Calculated properties

Calculations on orthorhombic AsNbPTa (Imm2) (pressure: 7.5 GPa) with DFT (PBE) yield a cell volume per atom of 16.2 Å3/atom.
Calculations on cubic GeO4Ti (F-43m) with WC yield a cell volume per atom of 22.6 Å3/atom.
Calculations on rhombohedral AsCCaN (R3m) with DFT (PBEsol) yield a hole effective mass (harmonic mean over directions) of 0.361 m₀.
Calculations on matlockite (ClFPb) (P4/nmm) (pressure: 1 GPa) with DFT (r2SCAN) yield a me* of 0.43 m₀.
With PBE+D3(BJ), we obtain for Tl2Ga2Se3Te (P3m1) (+2.4% uniaxial strain along [11-20]) a unit-cell edge length a of 4.022 Å, a length of lattice vector c of 16.24 Å, a crystallographic density Dx of 6.558 g/cm³, a ⟨dNN⟩ of 2.644 Å, a shortest Tl–neighbor distance in the first coordination shell of 2.714 Å and a longest Tl bond length in the first coordination shell of 2.872 Å.
Calculations on monoclinic As2FeMn2O8 (P21/c) with PBE+U yield a maximum spin magnetic moment on a single atom of 4.620 μ_B.
With PET-OMat-S (machine-learned potential), we obtain for cubic Br4GeSr4 (P-43m) a lowest zone-center optical phonon frequency (negative if imaginary) of 46.40 cm⁻¹.
With DFT (PBEsol), we obtain for tetragonal BrClInTl (P4mm) a hole effective mass (harmonic mean over directions) of 0.421 m₀.
With PET-OMat-S (machine-learned potential), we obtain for TiWO5 (Pmn21) (-0.75% biaxial strain in the (100) plane) a strain energy per atom of 1.541 meV atom⁻¹ and an average in-plane stress (σxx + σyy)/2 (tensile > 0) of -2.541 GPa.
With DFT (PBEsol), we obtain for L12 LuAl3 (Pm-3m) (+1% biaxial strain in the (001) plane) a cell volume per atom of 18.3 Å3/atom.
With DFT (r2SCAN), we obtain for Se (Pbam) (remark: doubtful: it includes the strain energy of another functional's geometry) a ΔE (vs. C2/m phase) of -27.01 meV atom⁻¹.
With MACE-MPA-0 (machine-learned potential), we obtain for orthorhombic AlAsInP (Pmm2) (keeping the InGaPAs lattice) (remark: without LO-TO splitting) a highest phonon wavenumber at q = 0 (without LO–TO splitting) of 371 cm⁻¹.
Calculations on orthorhombic Al3As2GaPSb (Amm2) ((001) biaxial strain, ε∥ = +3.6%, ε⊥ = 0) with HSE06@PBE yield a calculated minimum direct band gap of 1.068 eV.
With MACE-MPA-0 (machine-learned potential), we obtain for ZnGeO2 (Cmc21) a cell volume per atom of 12.8 Å3/atom.
With GFN1-xTB (tight binding), we obtain for rock-salt AgBr (Fm-3m) (+0.5% biaxial strain in the (111) plane) a strain energy per atom of 0.114 meV atom⁻¹ and an average in-plane stress (σxx + σyy)/2 (tensile > 0) of 0.136 GPa.
With hybrid DFT (HSE06), we obtain for hexagonal CO4Si (P-6m2) a calculated VBM–CBM gap of 7.39 eV.